Computed values

At the HISS level, the (100) surface of orthorhombic HfV$_2$P (#63) (d$_{slab}$ = 8.3 Å) shows a work function of 3.3 eV.
At the TASK level, the (010) surface of orthorhombic In$_3$AsS$_2$ (#71) (d$_{slab}$ = 11.1 Å) shows a work function of 3.6 eV.
According to DFT (PBEsol), a (110)-oriented film of Sc$_5$GeS$_4$ (~12 Å thick ({210} of the parent cubic lattice), outermost Sc replaced by Lu) has a work function of 2.6 eV.
According to r2SCAN meta-GGA, the (001) surface of Sc3Ag2Ga4 (C2/m) (14.5 Å film) has a work function of 4.1 eV.